Computed values

Q: What does HSE06-D3(BJ) give for the band of the rock of CH3 bonded to Si (mixed with the motion of the slab's own bonds; the 3rd highest in wavenumber of 3 such; one mode per cell) at the reacting site after the step O-H* + SiMe3(NMe2) → O-SiMe3* + HNMe2 on SiO2(101) (α-cristobalite, 4.9 single silanols/nm²) (A_cell = 1.6 nm²) (remark: such values missed their lab check in r2SCAN+rVV10; the product may have lower forms; less sure, as it couples to atoms that were held)?
A: The harmonic vibrational frequency is 682 cm^-1.